DFT results

Q: What does SevenNet-l3i5 (machine-learned potential) give for Mo3Cu2 [I4/mmm] (remark: doubtful: it relaxed to a cell whose proportions differ from the given one's by over 8%)?
A: The bulk modulus is 217 GPa.

Q: What does PET-MAD-S 1.6 (machine-learned potential) give for ordered Ga0.6In0.4As0.8Sb0.2 [Cm]?
A: The bulk modulus is 56 GPa.

Task: estimate the PBEsol result for K2Li2HfSe4 [C2/m].
Answer: bulk modulus 34 GPa

Task: estimate the SevenNet-l3i5 (machine-learned potential) result for Hf3AuCu2 [P4/mmm].
Answer: bulk modulus 139 GPa

Task: estimate the PET-OMAD-S (machine-learned potential) result for ordered Mg0.5Cd0.5Se [P-4m2].
Answer: bulk modulus 49 GPa

Task: estimate the PBEsol result for HfNb2N [P4/nmm].
Answer: bulk modulus 210 GPa

Q: What does PBEsol give for ordered Y2As0.5Sb0.5Bi [Cmmm]?
A: The bulk modulus is 66 GPa.

Task: estimate the PET-OMAD-S (machine-learned potential) result for BeCdSe2 [I-42d].
Answer: bulk modulus 62 GPa

Q: What does CAM-B3LYP give for Cd3Zn3S2Te4 [P3m1]?
A: The bulk modulus is 50 GPa.

Q: What does PBEsol give for ordered Hf1.5Zr0.5BS [P3m1]?
A: The bulk modulus is 159 GPa.

Task: estimate the PBEsol result for ordered Ga1.5Al0.5NP [Cmm2].
Answer: bulk modulus 120 GPa

Q: What does PET-OMAD-S (machine-learned potential) give for Zr2Zn2GaGe [P-6m2]?
A: The bulk modulus is 115 GPa.